Simulation summary

At the r2SCAN level, the Cu2ZnCl4 (101) surface (space group I-42m) (9.5 Å film) shows an EA of 3.59 eV.
According to HISS, the (11-20) surface of BaMgAsH (space group P3m1) (4.5 Å film) has an EA of 1.86 eV.
According to LDA, a sheet of PbZnTe2 (space group R3m) (3 layers) (remark: doubtful) has an EA of 4.71 eV.
According to r2SCAN+D3(BJ), a free-standing 2D crystal of ScSe2 has an EA of 4.40 eV.